Simulation summary

We ran DFT-r2SCAN on a (11-20)-oriented slab of Fe6Co (~10 Å thick ({321} of the parent cubic lattice), outermost Fe replaced by Mn) and found that its magnetic moment is 2.75 μB per atom.
When La2CuPd5Ni4 (space group Cmmm) is calculated with DFT-PBEsol, the density of states within about 0.4 eV of the Fermi level is 0.985 states/eV per atom.
We ran DFT-r2SCAN on a neutral niobium antisite on the molybdenum site in Nb3WMo2 (space group Cmmm) (calculated in a cell of 24 atoms) and found that its density of states within about 0.4 eV of the Fermi level is 0.737 states/eV per atom.
When the Fe3Al(100) surface (space group I4/mmm) (film thickness 10.0 Å) is calculated with GAM (remark: doubtful: it includes the strain energy of another functional's geometry), the surface energy is 2.39 J/m².
When La4InTe3 (space group I4/mmm) is calculated with r2SCAN+SOC, the density of states within about 0.4 eV of the Fermi level is 0.451 states/eV per atom.
We ran DFT-HSE06 on Ca4Co3NiO4 (space group Fmmm) (remark: doubtful: the run may have ended in a false, metastable or unconverged electronic or spin state) and found that its density of states within about 0.4 eV of the Fermi level is 0.182 states/eV per atom, its spin polarisation near the Fermi level is -90.55 % and its largest spin moment on one atom is 1.434 μB.
We ran HISS+SOC on the (100) surface of BaSrSi (space group Pnma) (16.8 Å film) (remark: doubtful: it includes the strain energy of another functional's geometry) and found that its surface energy is 0.52 J/m².
We ran r2SCAN+SOC on a neutral vacancy on the nitrogen sublattice in HfZrCN (space group I-4m2) (calculated in a cell of 32 atoms) and found that its density of states within about 0.4 eV of the Fermi level is 0.243 states/eV per atom.
When TaIr5 (space group Cmmm) is calculated with MACE-MPA-0 (machine-learned potential) (remark: without LO-TO splitting), the highest zone-center phonon is 175 cm⁻¹.
When a neutral H interstitial in InGa2Al3Sb6 (space group Cm) (36-atom cell, from the pure elements) is calculated with r2SCAN+SOC (remark: doubtful: it includes the strain energy of another functional's geometry), the formation energy is 1.48 eV.
We ran DFT-HSE06 on a niobium dopant on a palladium site in PdTe2 (space group P-3m1) (1 out of 9) and found that its density of states within about 0.4 eV of the Fermi level is 0.385 states/eV per atom.
We ran DFT-r2SCAN on a germanium dopant on an iridium site in A15 Nb3Ir (1 out of 8) and found that its density of states within about 0.4 eV of the Fermi level is 0.704 states/eV per atom.
When a neutral Zr-on-Si antisite in Zr2PtSi2 (space group Immm) (35-atom cell) is calculated with DFT-PBEsol, the density of states within about 0.4 eV of the Fermi level is 0.542 states/eV per atom.
When a neutral vacancy on the copper sublattice (site 1 of 2) in AuCu6In (space group P-6m2) (calculated in a cell of 24 atoms) is calculated with DFT-PBEsol, the density of states within about 0.4 eV of the Fermi level is 0.292 states/eV per atom.
When the HoB12(001) surface (space group Fm-3m) (film thickness 7.4 Å) is calculated with PBEsol+U (remark: doubtful), the density of states within about 0.2 eV of the Fermi level is 0.295 states/eV per atom and the spin polarisation near the Fermi level is -2.15 %.
When an ultrathin sheet of PbBi2Po4 (space group R-3m) (2 layers thick) is calculated with rVV10, the cleavage energy is 0.54 J/m².
We ran DFT-PBEsol on the (110) surface of HfNi8 (space group I4/mmm) (10.7 Å film) and found that its magnetic moment is 0.26 μB per atom.
We ran DFT-PBEsol on an osmium dopant on an iron site in MgHfFe4 (space group F-43m) (1 out of 16) and found that its lattice constant a is 6.826 Å, its mean distance from the doped site to its 6 nearest neighbours is 2.458 Å and its change in volume per atom is 1.751 %.
We ran DFT-PBEsol on a neutral Ta vacancy in Ta2MoCo9 (space group P-3m1) (36-atom cell, from the pure elements) and found that its formation energy is 4.44 eV.
We ran DFT-HSE06 on Lu2S3O (space group Cm) and found that its density is 6.395 g/cm³, its mean distance to the nearest neighbour is 2.244 Å, its mean distance from O to its nearest neighbour is 1.671 Å and its mean distance from S to its nearest neighbour is 2.297 Å.
We ran DFT-HSE06 on a (101)-oriented slab of CrAl4 (thickness ≈ 12 Å, indexed as {215} in the underlying tetragonal cell) and found that its magnetic moment is 0.55 μB per atom.
When the Tl2ZrSe3(010) surface (space group P2_1/m) (film thickness 6.0 Å) is calculated with DFT-HSE06, the ionization energy is 5.72 eV.
We ran DFT-r2SCAN on a neutral O vacancy (site 3 of 3) in Sr3La4O9 (space group R3) (32-atom cell, from the pure elements) and found that its formation energy is 6.48 eV.
We ran WC on CaMgZn2Se4 (space group Amm2) (remark: doubtful: the cell and its end members may not have kept one structure) and found that its energy of mixing from MgZnSe2 and CaZnSe2 in the Cmmm structure is 10.91 meV/atom.